DFT results

Compound & Symmetry & System & Theory & Remark & Result \\
\hline
gold (Au) & No. 225 & unsupported 0.71-nm-thick nanosheet with (111) faces, made, 3 atomic layers, with 6.8 N atoms/nm² adsorbed in an ordered layer on the top face, 300 K, current along [1-21] & PBEsol on rescaled r²SCAN geometries & not checked against measurements & Sharvin conductance per unit width 5.70 G₀/nm; ballistic conductance per unit area 0.625 ×10¹⁵ S/m²; specific ballistic conductance (G/A) divided by its bulk value 0.707; conductivity relative to bulk at the same constant relaxation time 0.400; G_bal/G_bal,clean along the same crystal direction 0.680 \\
tantalum phosphide (TaP) & No. 109 & unsupported 3.04-nm-thick nanosheet with (112) faces, made, 28 atomic layers, unlike faces with the top one Ta-terminated, 300 K, current along [1-10] & DFT (r2SCAN) & not checked against measurements; magnetic here, unlike the bulk, perhaps spuriously; functionals differ widely on its moments & width-normalised ballistic conductance for a chemical potential shift of -0.2 eV 2.79 G₀/nm; width-normalised ballistic conductance for a chemical potential shift of -0.1 eV 2.71 G₀/nm; width-normalised ballistic conductance for a chemical potential shift of +0.1 eV 3.79 G₀/nm; width-normalised ballistic conductance for a chemical potential shift of +0.2 eV 4.89 G₀/nm \\
nickel (Ni) & No. 225 & unsupported 2.94-nm-thick nanosheet with (100) faces, made, 17 atomic layers, 300 K, current along [011] & r²SCAN on rescaled PBEsol geometries & not checked against measurements & Sharvin conductance per unit width 59.7 G₀/nm; ballistic conductance per unit area 1.56 ×10¹⁵ S/m²; specific ballistic conductance (G/A) divided by its bulk value 0.922; conductivity relative to bulk at the same constant relaxation time 0.875; relative contribution of the majority spin channel to the total ballistic conductance 35 % \\
copper dialuminide (CuAl2) & No. 140 & unsupported 1.1-nm-thick nanosheet with (100) faces, made, 11 atomic layers, both faces Al-terminated and cut 1.09 Å above the next Al layer, with 3.5 O atoms/nm² adsorbed in an ordered layer on the top face, 300 K, current along [010] & PBEsol on rescaled r²SCAN geometries & not checked against measurements; partly reconstructed from the ideal cut & Sharvin conductance per unit width 7.03 G₀/nm; ballistic conductance per unit area 0.494 ×10¹⁵ S/m²; specific ballistic conductance (G/A) divided by its bulk value 0.518; conductivity relative to bulk at the same constant relaxation time 0.352; G_bal/G_bal,clean along the same crystal direction 0.553 \\
TaN & P-6m2 & free-standing 1.3 nm thick (0001) film, 9 atomic layers, both faces Ta-terminated, with 6.7 Cl atoms/nm² adsorbed in an ordered layer on the top face, 300 K, current along [1-100] & RPBE on rescaled r²SCAN geometries & not checked against measurements; a slightly lower magnetic state may exist; the adsorbed atoms are so close that they probably repel and overlap & width-normalised ballistic conductance for a chemical potential shift of -0.2 eV 7.03 G₀/nm; width-normalised ballistic conductance for a chemical potential shift of -0.1 eV 6.08 G₀/nm; width-normalised ballistic conductance for a chemical potential shift of +0.1 eV 3.76 G₀/nm; width-normalised ballistic conductance for a chemical potential shift of +0.2 eV 3.24 G₀/nm \\
Al2Sc & No. 227 & unsupported 0.65-nm-thick nanosheet with (111) faces, made, 5 atomic layers, both faces Al-terminated and cut 1.64 Å above the next Sc layer, 300 K, current along [10-1] & PBEsol on rescaled r²SCAN geometries & not checked against measurements; very sensitive to the Fermi level & Sharvin conductance per unit width 3.81 G₀/nm; ballistic conductance per unit area 0.452 ×10¹⁵ S/m²; specific ballistic conductance (G/A) divided by its bulk value 0.831; conductivity relative to bulk at the same constant relaxation time 0.704 \\